ωB97X-D3(BJ) gives the product complex of the gas-phase protolysis Sc(Me-amd)3 + HI → Sc(Me-amd)2I + HMe-amd (singlet; HMe-amd: N,N'-dimethylacetamidine, Me-amd: N,N'-dimethylacetamidinate) a H-N bond distance (bond that forms during the reaction) of 1.02 Å and a Mayer bond order of the new H–N bond made by the reaction of 0.91.